Computed values

According to r²SCAN+rVV10, the etch step (*Si)GeH(OH)2 + HCl(g) → *SiH + GeHCl(OH)2(g) (HCl breaking the last Ge-Si back bond) on Si(111) surface with each topmost Si atom bonded to one H atom (cell area 1.15 nm²) (remark: its k-points omit Γ, so the gap may be too wide) has a highest occupied level of the slab (before the step, relative to vacuum) of -5.11 eV, a lowest unoccupied level of the slab (before the step, relative to vacuum) of -3.68 eV and a highest occupied level of the slab (after the step, with any gaseous product gone, relative to vacuum) of -5.05 eV.